DD-PBE0 on HSE06 geometries predicts that interstitial Pt (Pt<sub>i</sub>) in gallium nitride (GaN) (charge +1, spin 1/2, about C1 symmetry, nucleus: Pt with 3 N at 1.95 to 2.45 Å and 5 Ga at 2.23 to 2.67 Å, part of the defect and with the most spin) (remark: transition-metal guests' couplings missed their lab check; much of the isotropic part may be the PAW potential's error; the orbital term is left out, and may be large) has an A<sub>iso</sub>(¹⁹⁵Pt) of -507 MHz.
DD-PBE0 on HSE06 geometries gives a substitutional Pt impurity (Pt<sub>C</sub>) in C in Fd-3m (charge -1, spin 3/2, about Td symmetry, nucleus: Pt with 4 C at 1.88 Å, part of the defect and with the most spin) (remark: transition-metal guests' couplings missed their lab check; much of the isotropic part may be the PAW potential's error; the orbital term is left out, and may be large) an A<sub>iso</sub>(¹⁹⁵Pt) of -553 MHz.
PBEsol on HSE06 geometries predicts that a Pt dopant on a Zr site (Pt<sub>Zr</sub>) in monoclinic ZrO<sub>2</sub> in P2<sub>1</sub>/c (charge +2, spin 1, about C1 symmetry, nucleus: Pt with 6 O at 1.93 to 1.98 Å, part of the defect, 1.96 Å from the atom with the most spin) (remark: transition-metal guests' couplings missed their lab check; a lower, rearranged state exists; much of the isotropic part may be the PAW potential's error; the orbital term is left out, and may be large) has an A<sub>iso</sub>(¹⁹⁵Pt) of -492 MHz.